r2SCAN+D3(BJ) gives HfPtS4 (P1) (remark: doubtful) a hole eff. mass (directional harmonic avg.) of 1.123 m₀.
non-SCC DFTB+LJ (tight binding) predicts that molybdenum trisulphide (Pnma, no. 62) ((001)-plane biaxial strain: +2.4%) (remark: doubtful) has a hole eff. mass (directional harmonic avg.) of 2.798 m₀.
PBEsol predicts that PbCdTe2 (P-4m2, no. 115) has a hole eff. mass (directional harmonic avg.) of 0.573 m₀.
r2SCAN predicts that Li2SiTeO6 (R3) has a hole eff. mass (directional harmonic avg.) of 3.201 m₀, an arithmetic mean of the Voigt and Reuss shear moduli of 46.87 GPa, a VRH Young's modulus of 121.7 GPa, an elastic constant C11 of 323.3 GPa and an elastic constant C12 of 116.2 GPa.
mBJ predicts that Bi2SO5 (P1, no. 1) (pressurized to 5 GPa) has a hole eff. mass (directional harmonic avg.) of 1.579 m₀.
HSE06+D3(BJ) predicts that C4H8N10O8 (P-1, no. 2) ((010)-plane biaxial strain: +0.8%) (remark: doubtful) has a hole eff. mass (directional harmonic avg.) of 7.538 m₀.
PBEsol gives scandium(III) oxide (C2/m, no. 12) (applied [001]–[010] shear of +2.4%) a hole eff. mass (directional harmonic avg.) of 2.515 m₀, a strain energy of 1.424 meV per atom and a shearing stress of 1.593 GPa.
r2SCAN+rVV10 gives Sc2SeTe2 (R3m, no. 160) ((0001)-plane biaxial strain: +1.2%) a hole eff. mass (directional harmonic avg.) of 0.330 m₀, a strain energy of 2.342 meV per atom and a ⟨σ_∥⟩ (tension positive) of 1.166 GPa.
WC predicts that LaYSi2O7 (C2/m, no. 12) (C2-ordered, unlike-pair fraction 67%) has a hole eff. mass (directional harmonic avg.) of 2.453 m₀.
SOGGA predicts that CdBH5 (C2/c, no. 15) ((001)-plane biaxial strain: -1.5%, cell clamped out of plane) has a hole eff. mass (directional harmonic avg.) of 0.777 m₀, a strain energy of 0.867 meV per atom and a ⟨σ_∥⟩ (tension positive) of -0.693 GPa.
LDA predicts that Ruddlesden-Popper Ba2ZrO4 (I4/mmm, no. 139) (applied [001]–[100] shear of +1.5%) (remark: doubtful) has a hole eff. mass (directional harmonic avg.) of 1.438 m₀.
OFR2 gives Na2AgRhCl6 (Fm-3m) a hole eff. mass (directional harmonic avg.) of 2.188 m₀.
rVV10 predicts that C6H16O14 (P-1, no. 2) (pressurized to 2 GPa) has a hole eff. mass (directional harmonic avg.) of 1.913 m₀.
r2SCAN+D3(BJ) predicts that CS14 (R-3m, no. 166) (pressurized to 3 GPa) has a hole eff. mass (directional harmonic avg.) of 2.668 m₀.
r2SCAN gives lithium rubidium molybdate (P31c, no. 159) (remark: doubtful) a hole eff. mass (directional harmonic avg.) of 3.716 m₀.
r2SCAN predicts that C7H5Br2NO2 (P-1, no. 2) has a hole eff. mass (directional harmonic avg.) of 2.790 m₀.
r2SCAN gives Ag2HgGeS2Se2 (Fmm2) (remark: doubtful: the gap is so narrow that the bands may be inverted) a hole eff. mass (directional harmonic avg.) of 0.141 m₀.
AM05 predicts that BaYLiTe3 (Cmcm) has a hole eff. mass (directional harmonic avg.) of 0.357 m₀.
r2SCAN gives Mg2Zn4SSe5 (Cm, no. 8) a hole eff. mass (directional harmonic avg.) of 0.413 m₀.
TASK predicts that NaCuCdS2 (P3m1, no. 156) (pressurized to 1.5 GPa) (remark: doubtful) has a hole eff. mass (directional harmonic avg.) of 0.481 m₀.
optPBE-vdW predicts that PbZrO3 (Pbam) (+3% biaxial strain in the (001) plane) has a hole eff. mass (directional harmonic avg.) of 0.734 m₀.
PBEsol+D3(BJ) gives C4H12F4O2Se2Sn2 (P-1) (at 1 GPa) a hole eff. mass (directional harmonic avg.) of 2.086 m₀.
r2SCAN gives Mg4MnCd3S4Te4 (Cm) a hole eff. mass (directional harmonic avg.) of 0.485 m₀ and a largest atomic spin magnetic moment of 4.415 μB.
HLE17 predicts that MgBeZn2Te4 (P3m1) has a hole eff. mass (directional harmonic avg.) of 0.437 m₀.